Calculated properties

Calculations on the gas-phase silylation Ni(CH2CHCH2)2 + Si2H6 → Ni(CH2CHCH2)(SiH3) + SiH3CH2CHCH2 with transition-state theory with Eckart tunneling on PBE0-D3(BJ)//ωB97X-D3(BJ) (remark: not checked against measurements; overstated, as the saddle lies below the reactants) yield a log10 of the rate constant in cm³ molecule⁻¹ s⁻¹ (100 °C, high-pressure limit) of -21.4, a log10 of the rate constant in cm³ molecule⁻¹ s⁻¹ (200 °C, high-pressure limit) of -18.3, a log10 of the rate constant in cm³ molecule⁻¹ s⁻¹ (300 °C, high-pressure limit) of -16.7 and a log10 of the rate constant in cm³ molecule⁻¹ s⁻¹ (400 °C, high-pressure limit) of -16.2.
Calculations on the gas-phase reaction WF6 + cyclo[NHSiH2NHSiH2] → W(cyclo[NSiH2NHSiH2])F5 + HF (second reactant: a molecular model of a silazane ring of two Si; surface modeled: silicon nitride) with transition-state theory with Eckart tunneling on r2SCAN-D4//ωB97X-D3(BJ) (remark: not checked against measurements; a structure keeps a stray imaginary mode) yield a log10 of the rate constant in cm³ molecule⁻¹ s⁻¹ (100 °C, high-pressure limit) of -25.8, a log10 of the rate constant in cm³ molecule⁻¹ s⁻¹ (200 °C, high-pressure limit) of -23.5, a log10 of the rate constant in cm³ molecule⁻¹ s⁻¹ (300 °C, high-pressure limit) of -21.9 and a log10 of the rate constant in cm³ molecule⁻¹ s⁻¹ (400 °C, high-pressure limit) of -20.8.
With transition-state theory with Eckart tunneling on r2SCAN-D4//ωB97X-D3(BJ), we obtain for the gas-phase reaction HfI4 + SiH(NH2)3 → HfHI3 + SiI(NH2)3 (second reactant: a molecular model of a hydride on nitride; surface modeled: silicon nitride) (remark: not checked against measurements; in ωB97M-V at 300 °C it's limited by the products' separation, so only an upper bound; another of the model's groups binds in the highest saddle, which may lie too low; overstated, as the saddle lies below the reactants) a log10 of the rate constant in cm³ molecule⁻¹ s⁻¹ (100 °C, high-pressure limit) of -21.8, a log10 of the rate constant in cm³ molecule⁻¹ s⁻¹ (200 °C, high-pressure limit) of -18.9, a log10 of the rate constant in cm³ molecule⁻¹ s⁻¹ (300 °C, high-pressure limit) of -17.5 and a log10 of the rate constant in cm³ molecule⁻¹ s⁻¹ (400 °C, high-pressure limit) of -17.2.
With transition-state theory with Eckart tunneling on r2SCAN-D4//ωB97X-D3(BJ), we obtain for the gas-phase formation of Nb(SiCl3)F4 and HF from NbF5 and SiHCl3 by silylation (remark: not checked against measurements) a log10 of the rate constant in cm³ molecule⁻¹ s⁻¹ (100 °C, high-pressure limit) of -36.7, a log10 of the rate constant in cm³ molecule⁻¹ s⁻¹ (200 °C, high-pressure limit) of -32.1, a log10 of the rate constant in cm³ molecule⁻¹ s⁻¹ (300 °C, high-pressure limit) of -29.0 and a log10 of the rate constant in cm³ molecule⁻¹ s⁻¹ (400 °C, high-pressure limit) of -26.8.
Calculations on the gas-phase formation of AlCl2I and SiH2ClI from AlCl3 and SiH2I2 via ligand exchange with transition-state theory with Eckart tunneling on PBE0-D3(BJ)//ωB97X-D3(BJ) (remark: not checked against measurements) yield a log10 of the rate constant in cm³ molecule⁻¹ s⁻¹ (100 °C, high-pressure limit) of -18.6, a log10 of the rate constant in cm³ molecule⁻¹ s⁻¹ (200 °C, high-pressure limit) of -17.9, a log10 of the rate constant in cm³ molecule⁻¹ s⁻¹ (300 °C, high-pressure limit) of -17.3 and a log10 of the rate constant in cm³ molecule⁻¹ s⁻¹ (400 °C, high-pressure limit) of -16.9.
With transition-state theory with Eckart tunneling on r2SCAN-D4//ωB97X-D3(BJ), we obtain for the gas-phase ligand exchange Ru(Me-amd)2(CO)2 + AlH3 → RuH(Me-amd)(CO)2 + AlH2(Me-amd) (Me-amd: N,N'-dimethylacetamidinate) (remark: not checked against measurements; in ωB97M-V at 300 °C it's limited by collisions, so only an upper bound; one step's saddle wasn't found in DFT; overstated, as the saddle lies below the reactants) a log10 of the rate constant in cm³ molecule⁻¹ s⁻¹ (100 °C, high-pressure limit) of -9.4, a log10 of the rate constant in cm³ molecule⁻¹ s⁻¹ (200 °C, high-pressure limit) of -9.3, a log10 of the rate constant in cm³ molecule⁻¹ s⁻¹ (300 °C, high-pressure limit) of -9.3 and a log10 of the rate constant in cm³ molecule⁻¹ s⁻¹ (400 °C, high-pressure limit) of -9.3.
Calculations on the protolytic elimination of HBr from MoO2Br2 + H2O2 to form MoO2(OOH)Br in the gas phase with transition-state theory with Eckart tunneling on PBE0-D3(BJ)//ωB97X-D3(BJ) (remark: the same calculation in ωB97M-V missed its lab check on rates) yield a log10 of the rate constant in cm³ molecule⁻¹ s⁻¹ (100 °C, high-pressure limit) of -20.8, a log10 of the rate constant in cm³ molecule⁻¹ s⁻¹ (200 °C, high-pressure limit) of -19.5, a log10 of the rate constant in cm³ molecule⁻¹ s⁻¹ (300 °C, high-pressure limit) of -18.7 and a log10 of the rate constant in cm³ molecule⁻¹ s⁻¹ (400 °C, high-pressure limit) of -18.0.
With transition-state theory with Eckart tunneling on PW6B95-D3(BJ)//ωB97X-D3(BJ), we obtain for the gas-phase oxidative addition Pt(CH3)2(cod) + HCl → PtH(CH3)2(cod)Cl (cod: 1,5-cyclooctadiene) (remark: the same calculation in ωB97M-V missed its lab check on rates; may be far slower at low pressure) a log10 of the rate constant in cm³ molecule⁻¹ s⁻¹ (100 °C, high-pressure limit) of -26.8, a log10 of the rate constant in cm³ molecule⁻¹ s⁻¹ (200 °C, high-pressure limit) of -23.9, a log10 of the rate constant in cm³ molecule⁻¹ s⁻¹ (300 °C, high-pressure limit) of -22.0 and a log10 of the rate constant in cm³ molecule⁻¹ s⁻¹ (400 °C, high-pressure limit) of -20.6.
With transition-state theory with Eckart tunneling on PBE0-D3(BJ)//ωB97X-D3(BJ), we obtain for the gas-phase formation of SiH3Cl and AlH2Cl from SiH2Cl2 and AlH3 via ligand exchange (remark: not checked against measurements; overstated, as the saddle lies below the reactants) a log10 of the rate constant in cm³ molecule⁻¹ s⁻¹ (100 °C, high-pressure limit) of -12.2, a log10 of the rate constant in cm³ molecule⁻¹ s⁻¹ (200 °C, high-pressure limit) of -12.4, a log10 of the rate constant in cm³ molecule⁻¹ s⁻¹ (300 °C, high-pressure limit) of -12.5 and a log10 of the rate constant in cm³ molecule⁻¹ s⁻¹ (400 °C, high-pressure limit) of -12.6.
With transition-state theory with Eckart tunneling on CCSD(T)//ωB97X-D3(BJ), we obtain for the gas-phase formation of WH(O)2Cl and SiH3SiH2Cl from WO2Cl2 and Si2H6 via ligand exchange (remark: not checked against measurements; its basis overbinds saddles with such heavy atoms, so the barrier is probably too low) a log10 of the rate constant in cm³ molecule⁻¹ s⁻¹ (100 °C, high-pressure limit) of -29.0, a log10 of the rate constant in cm³ molecule⁻¹ s⁻¹ (200 °C, high-pressure limit) of -26.0, a log10 of the rate constant in cm³ molecule⁻¹ s⁻¹ (300 °C, high-pressure limit) of -24.0 and a log10 of the rate constant in cm³ molecule⁻¹ s⁻¹ (400 °C, high-pressure limit) of -22.5.
With transition-state theory with Eckart tunneling on ωB97M-V//ωB97X-D3(BJ), we obtain for the gas-phase formation of RuClF4 and SiH2ClF from RuF5 and SiH2Cl2 via ligand exchange (remark: not checked against measurements; overstated, as the saddle lies below the reactants) a log10 of the rate constant in cm³ molecule⁻¹ s⁻¹ (100 °C, high-pressure limit) of -9.6, a log10 of the rate constant in cm³ molecule⁻¹ s⁻¹ (200 °C, high-pressure limit) of -9.7, a log10 of the rate constant in cm³ molecule⁻¹ s⁻¹ (300 °C, high-pressure limit) of -10.3 and a log10 of the rate constant in cm³ molecule⁻¹ s⁻¹ (400 °C, high-pressure limit) of -10.9.
With transition-state theory with Eckart tunneling on ωB97M-V//ωB97X-D3(BJ), we obtain for the gas-phase abstraction Co(tmeda)Cl2 + H → Co(CH3N(CH2)CH2CH2N(CH3)CH3)Cl2 + H2 (tmeda: tetramethylethylenediamine) (remark: not checked against measurements; spin-contaminated) a log10 of the rate constant in cm³ molecule⁻¹ s⁻¹ (100 °C, high-pressure limit) of -21.1, a log10 of the rate constant in cm³ molecule⁻¹ s⁻¹ (200 °C, high-pressure limit) of -19.3, a log10 of the rate constant in cm³ molecule⁻¹ s⁻¹ (300 °C, high-pressure limit) of -18.1 and a log10 of the rate constant in cm³ molecule⁻¹ s⁻¹ (400 °C, high-pressure limit) of -17.1.
With transition-state theory with Eckart tunneling on PBE0-D3(BJ)//ωB97X-D3(BJ), we obtain for the gas-phase reaction MoOCl4 + cyclo[OSiH2OSiH2] → MoO(OSiH2OSiH2Cl)Cl3 (second reactant: a molecular model of a siloxane ring of two Si; surface modeled: silica) (remark: not checked against measurements; overstated, as the saddle lies below the reactants) a log10 of the rate constant in cm³ molecule⁻¹ s⁻¹ (100 °C, high-pressure limit) of -11.2, a log10 of the rate constant in cm³ molecule⁻¹ s⁻¹ (200 °C, high-pressure limit) of -11.9, a log10 of the rate constant in cm³ molecule⁻¹ s⁻¹ (300 °C, high-pressure limit) of -12.3 and a log10 of the rate constant in cm³ molecule⁻¹ s⁻¹ (400 °C, high-pressure limit) of -12.6.
Calculations on the gas-phase reaction Hf(CH3O)3Cp + B(OH)(OSiH3)2 → Hf(OB(OSiH3)2)(CH3O)3 + CpH (second reactant: a molecular model of boron's hydroxyl; surface modeled: silica) with transition-state theory with Eckart tunneling on r2SCAN-D4//ωB97X-D3(BJ) (remark: not checked against measurements; another of the model's groups binds in the highest saddle, which may lie too low; part of the path wasn't followed, so the barrier may be higher) yield a log10 of the rate constant in cm³ molecule⁻¹ s⁻¹ (100 °C, high-pressure limit) of -21.3, a log10 of the rate constant in cm³ molecule⁻¹ s⁻¹ (200 °C, high-pressure limit) of -20.4, a log10 of the rate constant in cm³ molecule⁻¹ s⁻¹ (300 °C, high-pressure limit) of -19.8 and a log10 of the rate constant in cm³ molecule⁻¹ s⁻¹ (400 °C, high-pressure limit) of -19.3.
Calculations on the insertion SiH(CH3)3(g) + SiH2(g) → CH3SiH2SiH(CH3)CH3(g) with transition-state theory with Eckart tunneling on PBE0-D3(BJ)//ωB97X-D3(BJ) (remark: the same calculation in ωB97M-V missed its lab check on rates; may be far slower at low pressure) yield a log10 of the rate constant in cm³ molecule⁻¹ s⁻¹ (100 °C, high-pressure limit) of -16.8, a log10 of the rate constant in cm³ molecule⁻¹ s⁻¹ (200 °C, high-pressure limit) of -16.2, a log10 of the rate constant in cm³ molecule⁻¹ s⁻¹ (300 °C, high-pressure limit) of -15.8 and a log10 of the rate constant in cm³ molecule⁻¹ s⁻¹ (400 °C, high-pressure limit) of -15.4.
With transition-state theory with Eckart tunneling on CCSD(T)//ωB97X-D3(BJ), we obtain for the gas-phase formation of CuH and SiHCl3 from CuCl and SiH2Cl2 via ligand exchange (remark: not checked against measurements; its basis overbinds saddles with such heavy atoms, so the barrier is probably too low) a log10 of the rate constant in cm³ molecule⁻¹ s⁻¹ (100 °C, high-pressure limit) of -15.9, a log10 of the rate constant in cm³ molecule⁻¹ s⁻¹ (200 °C, high-pressure limit) of -15.3, a log10 of the rate constant in cm³ molecule⁻¹ s⁻¹ (300 °C, high-pressure limit) of -14.9 and a log10 of the rate constant in cm³ molecule⁻¹ s⁻¹ (400 °C, high-pressure limit) of -14.6.
Calculations on the gas-phase formation of Ta(SiH3)Cl4 and HCl from TaCl5 and SiH4 by silylation with transition-state theory with Eckart tunneling on CCSD(T)//ωB97X-D3(BJ) (remark: not checked against measurements; its basis overbinds saddles with such heavy atoms, so the barrier is probably too low) yield a log10 of the rate constant in cm³ molecule⁻¹ s⁻¹ (100 °C, high-pressure limit) of -33.5, a log10 of the rate constant in cm³ molecule⁻¹ s⁻¹ (200 °C, high-pressure limit) of -29.0, a log10 of the rate constant in cm³ molecule⁻¹ s⁻¹ (300 °C, high-pressure limit) of -26.0 and a log10 of the rate constant in cm³ molecule⁻¹ s⁻¹ (400 °C, high-pressure limit) of -23.9.
Calculations on the gas-phase formation of RhH(CO)2 and AlH2Cl from RhCl(CO)2 and AlH3 via ligand exchange with transition-state theory with Eckart tunneling on ωB97M-V//ωB97X-D3(BJ) (remark: not checked against measurements; in ωB97M-V at 300 °C it's limited by collisions, so only an upper bound; overstated, as the saddle lies below the reactants; the pair may be trapped as a complex) yield a log10 of the rate constant in cm³ molecule⁻¹ s⁻¹ (100 °C, high-pressure limit) of -9.4, a log10 of the rate constant in cm³ molecule⁻¹ s⁻¹ (200 °C, high-pressure limit) of -9.3, a log10 of the rate constant in cm³ molecule⁻¹ s⁻¹ (300 °C, high-pressure limit) of -9.3 and a log10 of the rate constant in cm³ molecule⁻¹ s⁻¹ (400 °C, high-pressure limit) of -9.2.
With transition-state theory with Eckart tunneling on ωB97M-V//ωB97X-D3(BJ), we obtain for the protolytic elimination of HCl from SiHCl3 + CH3CH(CH3)OH to form SiHCl2OCH(CH3)2 in the gas phase (remark: this method missed its lab check on rates) a log10 of the rate constant in cm³ molecule⁻¹ s⁻¹ (100 °C, high-pressure limit) of -21.1, a log10 of the rate constant in cm³ molecule⁻¹ s⁻¹ (200 °C, high-pressure limit) of -19.9, a log10 of the rate constant in cm³ molecule⁻¹ s⁻¹ (300 °C, high-pressure limit) of -19.1 and a log10 of the rate constant in cm³ molecule⁻¹ s⁻¹ (400 °C, high-pressure limit) of -18.6.
With transition-state theory with Eckart tunneling on r2SCAN-D4//ωB97X-D3(BJ), we obtain for the protolytic elimination of HBr from MoO2Br2 + HCOOH to form MoO2(HCOO)Br in the gas phase (remark: the same calculation in ωB97M-V missed its lab check on rates) a log10 of the rate constant in cm³ molecule⁻¹ s⁻¹ (100 °C, high-pressure limit) of -19.4, a log10 of the rate constant in cm³ molecule⁻¹ s⁻¹ (200 °C, high-pressure limit) of -18.4, a log10 of the rate constant in cm³ molecule⁻¹ s⁻¹ (300 °C, high-pressure limit) of -17.7 and a log10 of the rate constant in cm³ molecule⁻¹ s⁻¹ (400 °C, high-pressure limit) of -17.2.
Calculations on the vapor-phase conversion of CrO2Cl2 and CO to CrOCl2 and CO2 via oxygen transfer with transition-state theory with Eckart tunneling on ωB97M-V//ωB97X-D3(BJ) (remark: this method missed its lab check on rates; spin-contaminated; needs a change of spin, so may be far slower) yield a log10 of the rate constant in cm³ molecule⁻¹ s⁻¹ (100 °C, singlet path, high-pressure limit) of -24.5, a log10 of the rate constant in cm³ molecule⁻¹ s⁻¹ (200 °C, singlet path, high-pressure limit) of -22.0, a log10 of the rate constant in cm³ molecule⁻¹ s⁻¹ (300 °C, singlet path, high-pressure limit) of -20.3 and a log10 of the rate constant in cm³ molecule⁻¹ s⁻¹ (400 °C, singlet path, high-pressure limit) of -19.1.
With transition-state theory with Eckart tunneling on PW6B95-D3(BJ)//ωB97X-D3(BJ), we obtain for the gas-phase ligand exchange Rh(C2H4)2Cp + AlH3 → RhH(C2H4)2 + AlH2Cp (remark: not checked against measurements) a log10 of the rate constant in cm³ molecule⁻¹ s⁻¹ (100 °C, high-pressure limit) of -17.7, a log10 of the rate constant in cm³ molecule⁻¹ s⁻¹ (200 °C, high-pressure limit) of -16.0, a log10 of the rate constant in cm³ molecule⁻¹ s⁻¹ (300 °C, high-pressure limit) of -15.5 and a log10 of the rate constant in cm³ molecule⁻¹ s⁻¹ (400 °C, high-pressure limit) of -15.2.
With transition-state theory with Eckart tunneling on PW6B95-D3(BJ)//ωB97X-D3(BJ), we obtain for the gas-phase oxidative addition Ru(chd)(CO)2 + NH3 → RuH(NH2)(chd)(CO)2 (chd: 1,3-cyclohexadiene) (remark: the same calculation in ωB97M-V missed its lab check on rates; part of the path wasn't followed, so the barrier may be higher; may be far slower at low pressure) a log10 of the rate constant in cm³ molecule⁻¹ s⁻¹ (100 °C, high-pressure limit) of -28.9, a log10 of the rate constant in cm³ molecule⁻¹ s⁻¹ (200 °C, high-pressure limit) of -25.7, a log10 of the rate constant in cm³ molecule⁻¹ s⁻¹ (300 °C, high-pressure limit) of -23.5 and a log10 of the rate constant in cm³ molecule⁻¹ s⁻¹ (400 °C, high-pressure limit) of -22.0.
With transition-state theory with Eckart tunneling on ωB97M-V//ωB97X-D3(BJ), we obtain for the gas-phase formation of SiClF3 and AlCl2F from SiF4 and AlCl3 via ligand exchange (remark: not checked against measurements) a log10 of the rate constant in cm³ molecule⁻¹ s⁻¹ (100 °C, high-pressure limit) of -17.5, a log10 of the rate constant in cm³ molecule⁻¹ s⁻¹ (200 °C, high-pressure limit) of -16.8, a log10 of the rate constant in cm³ molecule⁻¹ s⁻¹ (300 °C, high-pressure limit) of -16.3 and a log10 of the rate constant in cm³ molecule⁻¹ s⁻¹ (400 °C, high-pressure limit) of -16.0.
Calculations on the gas-phase reaction HfCpCl3 + C6H5OH → Hf(OC6H5)CpCl2 + HCl (second reactant: a molecular model of a phenolic hydroxyl; surface modeled: an oxidised carbon mask, or a resist) with transition-state theory with Eckart tunneling on ωB97M-V//ωB97X-D3(BJ) (remark: not checked against measurements) yield a log10 of the rate constant in cm³ molecule⁻¹ s⁻¹ (100 °C, high-pressure limit) of -19.3, a log10 of the rate constant in cm³ molecule⁻¹ s⁻¹ (200 °C, high-pressure limit) of -18.8, a log10 of the rate constant in cm³ molecule⁻¹ s⁻¹ (300 °C, high-pressure limit) of -18.4 and a log10 of the rate constant in cm³ molecule⁻¹ s⁻¹ (400 °C, high-pressure limit) of -18.1.
Calculations on the gas-phase formation of In(SiH3)Cl2 and SiH3Cl from InCl3 and Si2H6 by silylation with transition-state theory with Eckart tunneling on ωB97M-V//ωB97X-D3(BJ) (remark: not checked against measurements) yield a log10 of the rate constant in cm³ molecule⁻¹ s⁻¹ (100 °C, high-pressure limit) of -28.9, a log10 of the rate constant in cm³ molecule⁻¹ s⁻¹ (200 °C, high-pressure limit) of -25.8, a log10 of the rate constant in cm³ molecule⁻¹ s⁻¹ (300 °C, high-pressure limit) of -23.7 and a log10 of the rate constant in cm³ molecule⁻¹ s⁻¹ (400 °C, high-pressure limit) of -22.2.
Calculations on the gas-phase addition WOCl4 + NH3 → W(NH2)(OH)Cl4 with transition-state theory with Eckart tunneling on PBE0-D3(BJ)//ωB97X-D3(BJ) (remark: not checked against measurements; may be far slower at low pressure) yield a log10 of the rate constant in cm³ molecule⁻¹ s⁻¹ (100 °C, high-pressure limit) of -29.6, a log10 of the rate constant in cm³ molecule⁻¹ s⁻¹ (200 °C, high-pressure limit) of -26.1, a log10 of the rate constant in cm³ molecule⁻¹ s⁻¹ (300 °C, high-pressure limit) of -23.9 and a log10 of the rate constant in cm³ molecule⁻¹ s⁻¹ (400 °C, high-pressure limit) of -22.2.
Calculations on the gas-phase abstraction reaction of TiCl4 with SiCl3 to give TiCl3 and SiCl4 with transition-state theory with Eckart tunneling on r2SCAN-D4//ωB97X-D3(BJ) (remark: not checked against measurements; overstated, as the saddle lies below the reactants) yield a log10 of the rate constant in cm³ molecule⁻¹ s⁻¹ (100 °C, high-pressure limit) of -15.7, a log10 of the rate constant in cm³ molecule⁻¹ s⁻¹ (200 °C, high-pressure limit) of -15.6, a log10 of the rate constant in cm³ molecule⁻¹ s⁻¹ (300 °C, high-pressure limit) of -15.5 and a log10 of the rate constant in cm³ molecule⁻¹ s⁻¹ (400 °C, high-pressure limit) of -15.4.
With transition-state theory with Eckart tunneling on r2SCAN-D4//ωB97X-D3(BJ), we obtain for the gas-phase abstraction BCl3 + SiH3 → BCl2 + SiH3Cl a log10 of the rate constant in cm³ molecule⁻¹ s⁻¹ (100 °C, high-pressure limit) of -18.3, a log10 of the rate constant in cm³ molecule⁻¹ s⁻¹ (200 °C, high-pressure limit) of -17.2, a log10 of the rate constant in cm³ molecule⁻¹ s⁻¹ (300 °C, high-pressure limit) of -16.5 and a log10 of the rate constant in cm³ molecule⁻¹ s⁻¹ (400 °C, high-pressure limit) of -15.9.
Calculations on the gas-phase reaction CH3C(O)OH + Si(O)(OSiH3)3 → CH2C(O)OH + Si(OH)(OSiH3)3 (second reactant: a molecular model of a non-bridging oxygen, which is an Si-O radical; surface modeled: silica) with transition-state theory with Eckart tunneling on PW6B95-D3(BJ)//ωB97X-D3(BJ) (remark: not checked against measurements; overstated, as the saddle lies below the reactants) yield a log10 of the rate constant in cm³ molecule⁻¹ s⁻¹ (100 °C, high-pressure limit) of -14.7, a log10 of the rate constant in cm³ molecule⁻¹ s⁻¹ (200 °C, high-pressure limit) of -15.1, a log10 of the rate constant in cm³ molecule⁻¹ s⁻¹ (300 °C, high-pressure limit) of -15.3 and a log10 of the rate constant in cm³ molecule⁻¹ s⁻¹ (400 °C, high-pressure limit) of -15.4.
With transition-state theory with Eckart tunneling on r2SCAN-D4//ωB97X-D3(BJ), we obtain for the gas-phase reaction SiCl3(CH2CH2CH3) + Si(OH)(CH3)(OSiH3)2 → Si(CH3)(OSiH3)2(OSiCl2(CH2CH2CH3)) + HCl (second reactant: a molecular model of a silanol beside a methyl; surface modeled: a low-k organosilicate) (remark: not checked against measurements; part of the path wasn't followed, so the barrier may be higher) a log10 of the rate constant in cm³ molecule⁻¹ s⁻¹ (100 °C, high-pressure limit) of -24.6, a log10 of the rate constant in cm³ molecule⁻¹ s⁻¹ (200 °C, high-pressure limit) of -23.1, a log10 of the rate constant in cm³ molecule⁻¹ s⁻¹ (300 °C, high-pressure limit) of -22.2 and a log10 of the rate constant in cm³ molecule⁻¹ s⁻¹ (400 °C, high-pressure limit) of -21.5.
With transition-state theory with Eckart tunneling on CCSD(T)//ωB97X-D3(BJ) (ωB97X-V for some structures), we obtain for the gas-phase formation of WH(O)Cl3 and AlH2Cl from WOCl4 and AlH3 via ligand exchange (remark: not checked against measurements; in ωB97M-V at 300 °C it's limited by collisions, so only an upper bound; overstated, as the saddle lies below the reactants; its basis overbinds saddles with such heavy atoms, so the barrier is probably too low) a log10 of the rate constant in cm³ molecule⁻¹ s⁻¹ (100 °C, high-pressure limit) of -9.4, a log10 of the rate constant in cm³ molecule⁻¹ s⁻¹ (200 °C, high-pressure limit) of -9.3, a log10 of the rate constant in cm³ molecule⁻¹ s⁻¹ (300 °C, high-pressure limit) of -9.3 and a log10 of the rate constant in cm³ molecule⁻¹ s⁻¹ (400 °C, high-pressure limit) of -9.3.